First-principles data

According to DFT-PBEsol, neutral iron on the nickel site (site 3 of 3) in Ni3PtCoFe3 (Fmmm) (32-atom cell) has an average outward displacement of the defect's nearest neighbors of 0.007 Å and a largest host-atom relaxation distance of 0.014 Å.

At the DFT-r2SCAN level, a neutral missing gallium atom (3-fold site) in Ga6Y (P4/nbm) (28-atom cell) shows an average outward displacement of the defect's nearest neighbors of -0.055 Å and a largest host-atom relaxation distance of 0.717 Å.

According to DFT-r2SCAN, a neutral missing scandium atom (next to 4 Co, 6 Sc and 4 Zn) in Zn2CoSc3 (P4/mmm) (24-atom cell) has an average outward displacement of the defect's nearest neighbors of -0.095 Å and a largest host-atom relaxation distance of 0.610 Å.

At the DFT-r2SCAN level, a neutral missing molybdenum atom (next to 6 N) in Mo3TiC2N2 (P-6m2) (32-atom cell) shows an average outward displacement of the defect's nearest neighbors of 0.085 Å and a largest host-atom relaxation distance of 0.184 Å.

At the DFT-r2SCAN level, neutral molybdenum on the zirconium site (site 1 of 2) in MoTaZr2C4 (P1) (32-atom cell) shows an average outward displacement of the defect's nearest neighbors of -0.045 Å and a largest host-atom relaxation distance of 0.196 Å.

According to DFT-r2SCAN, neutral tellurium on the sulfur site in Zn2Cd2STe3 (Pm) (32-atom cell) has an average outward displacement of the defect's nearest neighbors of 0.226 Å and a largest host-atom relaxation distance of 0.244 Å.

At the DFT-r2SCAN level, a neutral Y vacancy in La3YGa4 (P4/mmm) (32-atom cell) shows an average outward displacement of the defect's nearest neighbors of -0.560 Å and a largest host-atom relaxation distance of 0.569 Å.

At the DFT-r2SCAN level, a neutral missing zirconium atom (site 1 of 2) in SnZr2 (Pnma) (24-atom cell) shows an average outward displacement of the defect's nearest neighbors of -0.029 Å and a largest host-atom relaxation distance of 0.146 Å.

According to DFT-r2SCAN, a neutral Se vacancy (next to 2 Cd and 2 Mg) in MgCd4S3Se2 (P1) (30-atom cell) has an average outward displacement of the defect's nearest neighbors of -0.276 Å and a largest host-atom relaxation distance of 0.736 Å.

According to DFT-r2SCAN, neutral calcium on the strontium site in PtCaSr (F-43m) (48-atom cell) has an average outward displacement of the defect's nearest neighbors of -0.068 Å and a largest host-atom relaxation distance of 0.068 Å.

At the DFT-r2SCAN level, a neutral Ti vacancy (site 1 of 3) in Ti2S3 (P-31c) (40-atom cell) shows an average outward displacement of the defect's nearest neighbors of 0.045 Å and a largest host-atom relaxation distance of 0.116 Å.

According to DFT-r2SCAN, a neutral missing thallium atom in Tl2FrF7 (Cmmm) (30-atom cell) has an average outward displacement of the defect's nearest neighbors of 0.021 Å and a largest host-atom relaxation distance of 0.659 Å.

At the DFT-PBEsol level, a neutral Pt vacancy in Zr2PtNiGe4 (Pm) (32-atom cell) (remark: doubtful: the cell, or its vacuum, may be too small for this result) shows an average outward displacement of the defect's nearest neighbors of -0.258 Å and a largest host-atom relaxation distance of 0.722 Å.

According to DFT-r2SCAN, neutral vanadium on the zinc site in ZnVHf2 (P4/mmm) (32-atom cell) has an average outward displacement of the defect's nearest neighbors of -0.013 Å and a largest host-atom relaxation distance of 0.046 Å.

According to DFT-r2SCAN, a neutral V vacancy in Nb2VWC3 (R3m) (28-atom cell) has an average outward displacement of the defect's nearest neighbors of 0.038 Å and a largest host-atom relaxation distance of 0.179 Å.

At the DFT-PBEsol level, a neutral missing cobalt atom (13-fold site) in Co5Fe12Ce2 (R-3m) (38-atom cell) (remark: doubtful) shows an average outward displacement of the defect's nearest neighbors of -0.006 Å and a largest host-atom relaxation distance of 0.235 Å.

According to DFT-HSE06, a neutral missing selenium atom (site 3 of 5) in Zn5MgSSe5 (Pm) (24-atom cell) has an average outward displacement of the defect's nearest neighbors of -0.212 Å and a largest host-atom relaxation distance of 0.684 Å.

At the DFT-r2SCAN level, a neutral In vacancy (site 4 of 5) in In5GaP6 (Cm) (36-atom cell) shows an average outward displacement of the defect's nearest neighbors of -0.102 Å and a largest host-atom relaxation distance of 0.326 Å.

At the DFT-r2SCAN level, a neutral O vacancy (next to 1 Nb and 1 Ta) in Sr2TaNbO6 (P4/mmm) (30-atom cell) shows an average outward displacement of the defect's nearest neighbors of -0.095 Å and a largest host-atom relaxation distance of 0.158 Å.

According to DFT-r2SCAN, neutral zinc on the scandium site in Zn3Pt4ScSr2 (P-4m2) (40-atom cell) has an average outward displacement of the defect's nearest neighbors of -0.042 Å and a largest host-atom relaxation distance of 0.073 Å.

According to DFT-r2SCAN, a neutral missing tellurium atom in BiSc2Te (R-3m) (28-atom cell) has an average outward displacement of the defect's nearest neighbors of -0.008 Å and a largest host-atom relaxation distance of 0.024 Å.

At the DFT-r2SCAN level, a neutral missing nickel atom (15-fold site) in Ni2B (Pnma) (24-atom cell) shows an average outward displacement of the defect's nearest neighbors of 0.004 Å and a largest host-atom relaxation distance of 0.177 Å.

At the DFT-r2SCAN level, neutral rhodium on the gallium site (8-fold site) in Ga2CuRh4Y (P4/mmm) (32-atom cell) shows an average outward displacement of the defect's nearest neighbors of 0.035 Å and a largest host-atom relaxation distance of 0.040 Å.

According to DFT-r2SCAN, neutral molybdenum on the tantalum site (site 1 of 2) in Mo5Ta3 (Cmmm) (32-atom cell) has an average outward displacement of the defect's nearest neighbors of -0.024 Å and a largest host-atom relaxation distance of 0.025 Å.

At the DFT-HSE06 level, a neutral missing chlorine atom (2-fold site) in CdPbOCl2 (P21/c) (40-atom cell) shows an average outward displacement of the defect's nearest neighbors of -0.166 Å and a largest host-atom relaxation distance of 0.334 Å.

At the DFT-r2SCAN level, neutral nickel on the cobalt site in NiCo2Rb2S4 (Fmmm) (36-atom cell) shows an average outward displacement of the defect's nearest neighbors of -0.004 Å and a largest host-atom relaxation distance of 0.035 Å.

At the DFT-r2SCAN level, a neutral missing gallium atom in Ga2Au6Ca (P-31m) (27-atom cell) shows an average outward displacement of the defect's nearest neighbors of 0.004 Å and a largest host-atom relaxation distance of 0.217 Å.

At the DFT-r2SCAN level, a neutral missing scandium atom (12-fold site) in In2CoSc3 (P4/mmm) (24-atom cell) shows an average outward displacement of the defect's nearest neighbors of -0.060 Å and a largest host-atom relaxation distance of 0.090 Å.

At the DFT-r2SCAN level, a neutral missing rhodium atom (site 3 of 3) in Rh4YSr2Sb3 (P-4m2) (30-atom cell) shows an average outward displacement of the defect's nearest neighbors of 0.015 Å and a largest host-atom relaxation distance of 0.100 Å.

According to DFT-HSE06, a neutral missing arsenic atom in MnBaAs2O8 (C2/m) (36-atom cell) (remark: not the ground state; doubtful) has an average outward displacement of the defect's nearest neighbors of -0.382 Å and a largest host-atom relaxation distance of 1.716 Å.

According to DFT-r2SCAN, a neutral Ti-on-Al antisite (next to 3 Al, 2 Mo and 7 Ti) in Ti4MoAl3 (Cm) (32-atom cell) has an average outward displacement of the defect's nearest neighbors of 0.008 Å and a largest host-atom relaxation distance of 0.066 Å.

According to DFT-r2SCAN, a neutral missing indium atom in InAu4 (C2/m) (30-atom cell) has an average outward displacement of the defect's nearest neighbors of -0.064 Å and a largest host-atom relaxation distance of 0.099 Å.